First-principles data

Cd2Al3GaS8 (C2); DFT (PBEsol); electron effective mass: 0.25 electron masses